Computed values

Compound	Space group	Method	Result
MgCrO$_4$ (magnesium chromium oxide)	C2/m	r2SCAN	C$_{46}$ -3.1 GPa
Cs$_2$KFeCl$_6$ (cesium potassium iron chloride)	Fm$\bar{3}$m	r2SCAN+U+rVV10	mean net atomic charge of Cs from Bader analysis 0.89 e; mean net atomic charge of K from Bader analysis 0.84 e; mean net atomic charge of Fe from Bader analysis 1.72 e; mean net atomic charge of Cl from Bader analysis -0.72 e